Computed values

compound, space group, system, method, remark, log10 of the equilibrium association constant K = [XY]/([X][Y]) in dilute solution at 100 °C (pair and free-solute concentrations per host atom), log10 of the equilibrium association constant K = [XY]/([X][Y]) in dilute solution at 400 °C (pair and free-solute concentrations per host atom)
Cu, Fm-3m, "W-C pair (W on Cu's site and interstitial C), 108-site supercell", r2SCAN, "not checked against measurements; only an order of magnitude, with no vibrational entropy", 17.4, 10.0
Ru, P6_3/mmc, "Al_Ru-H_i pair, supercell, N_sites = 96", RPBE on rescaled r2SCAN geometries, "not checked against measurements; only an order of magnitude, with no vibrational entropy", 1.7, 1.4
Al, Fm-3m, "Ti_Al-B_i pair, supercell, N_sites = 108", RPBE on rescaled r2SCAN geometries, "not checked against measurements; takes r2SCAN's k-mesh correction, which is too large for this functional; the interaction reaches far, so further shells and periodic images may matter; only an order of magnitude, with no vibrational entropy", 3.9, 2.6
CuAl2, I4/mcm, "F_i-O_i defect pair, θ-phase supercell with 96 lattice sites", PBEsol on rescaled r2SCAN geometries, "not checked against measurements; only an order of magnitude, with no vibrational entropy", 4.7, 2.9
NiAl, Pm-3m, "Ti-C pair (Ti on Al's site and C off-centre on a vacant Ni site), CsCl type structure, 108-site supercell", r2SCAN, "not checked against measurements; the lone C has another site of nearly the same energy; may include binding to the vacancy beside C; only an order of magnitude, with no vibrational entropy", 13.0, 7.6
Ir, Fm-3m, "Ti_Ir-C_i pair, supercell, N_sites = 108", r2SCAN, "not checked against measurements; the interaction reaches far, so further shells and periodic images may matter; only an order of magnitude, with no vibrational entropy", 5.0, 3.2